First-principles data

When Rb4ICl7 (space group Amm2, #38) is calculated with HSE (remark: doubtful: the cell and its end members may not have kept one structure), the mixing energy relative to RbCl2 and RbI2 in the I4/mmm structure is 52.05 meV atom⁻¹.